1. bare Cu(100), surface Cu atom (bonded to 8 Cu, and to O of the adsorbate; 0.1 Å above the adsorbate-free surface's top heavy atom) beside intact adsorbed EtOH, coverage 0.99 per nm²: PBEsol ΔSCF on r2SCAN+rVV10 geometries core-level Cu 2p3/2 binding energy (from the Fermi level, calibrated to one measured line) 932.33 eV, core-level Cu 2p3/2 binding-energy shift (relative to the substrate's own line) -0.48 eV